Calculated properties

compound	system	functional	remark	result
Si(001) with an overlayer of Si3N4	N atom (bonded to 3 Si at 1.73 to 1.74 Å; 2.8 Å from the defect's centre; 3.7 Å into the amorphous Si3N4 from the other interface) at an N vacancy (charge 0; spin moment 1 μB; 4.3 Å into the amorphous Si3N4 from the interface) in a stack	PBEsol ΔSCF on HSE06 geometries	atoms' shifts narrowly missed their lab check; one small model of the interface	initial-state term of ΔE_B(N 1s) relative to the same atom in the defect-free model 0.21 eV; screening part of the defect-induced N 1s core-level shift (same atom, with vs. without the defect) -0.23 eV
bare C54-phase TiSi2(001)	N atom (in C6H18HfN3; bonded to 2 C and Hf) of reacted HfCp(NMe2)3 (split into C6H18HfN3 (on Si and Ti) and C5H5 (on Ti)), surface concentration Γ = 0.64 nm⁻²	r²SCAN ΔSCF on r²SCAN+rVV10 geometries	not checked against measurements; the thin slab distorts; the surface is metastable, as it has a lower form; other products may be lower	initial-state part of the N 1s shift (relative to N bonded to 2 C and Hf in gaseous HfCp(NMe2)3, a mean over 3 such atoms, after adding the adsorbate-free surface's work function) 0.74 eV
(111)-oriented TiN with one NH on every N site of the next growth layer	N atom (in C6H18N3Ti; bonded to 2 C and Ti; accepting an H bond from N; one of 2 alike) of the adsorbed product of the step N-Ti(NEtMe)3* + NH3 → N-Ti(NH2)(NEtMe)2* + HNEtMe (earlier: Ti(NEtMe)4 binds at N-H and loses NEtMe as HNEtMe), surface concentration Γ = 1.08 nm⁻²	r²SCAN ΔSCF on r²SCAN+rVV10 geometries	not checked against measurements; an idealized termination; the product may have lower forms	initial-state part of the N 1s shift (relative to N bonded to 2 C and Ti in gaseous Ti(NEtMe)4, after adding the adsorbate-free surface's work function) -0.75 eV
bare Co(0001)	N atom (bonded to 2 C) of intact adsorbed 1,2,4-triazole, coverage 1.19 per nm²	r²SCAN ΔSCF on r²SCAN+rVV10 geometries	not checked against measurements	initial-state part of the N 1s shift (relative to N bonded to 2 C in gaseous triazole, after adding the adsorbate-free surface's work function) 1.46 eV
Ru(0001), with a full layer of H in fcc hollows	N atom (in a molecule with no bond to the surface; bonded to H, C and N) of intact adsorbed benzotriazole, coverage 0.99 per nm²	r²SCAN ΔSCF on r²SCAN+rVV10 geometries	not checked against measurements	initial-state part of the N 1s shift (relative to N bonded to H, C and N in gaseous benzotriazole, after adding the adsorbate-free surface's work function) 0.40 eV
CH3-functionalized a-SiO2 with 4.1 Si-CH3 sites per nm²	N atom (in NO; bonded to O, and to C of the surface) of reacted NO (turned into CH3NO (with CH3 from the slab, on Si)), surface concentration Γ = 0.69 nm⁻²	r²SCAN ΔSCF on r²SCAN+rVV10 geometries	not checked against measurements; one small patch, and a learned potential made the glass; other products may be lower; about the mean of a spin-split line	initial-state contribution to the N 1s core-level shift relative to N bonded to 3 H in gas-phase NH3 2.26 eV
Si3N4 on polar Al0.25Ga0.75N surfaces	N atom (bonded to 3 Si at 1.70 to 1.78 Å; 1.8 Å from the defect's centre; 3.7 Å into the amorphous Si3N4 from the interface at the N face (000-1) of Al0.25Ga0.75N) at a Si dangling bond (backed by three N) (charge 0; spin moment 1 μB; 5.1 Å into the amorphous Si3N4 from the interface at the N face (000-1) of Al0.25Ga0.75N) in a stack	PBEsol ΔSCF on HSE06 geometries	atoms' shifts narrowly missed their lab check; one small model of the interface; includes this model's interface dipole	N 1s initial-state shift with respect to the average binding energy in the interior of the Al0.25Ga0.75N without the defect -0.55 eV; N 1s CLS, final-state term (zero at the mean line inside defect-free Al0.25Ga0.75N) 0.53 eV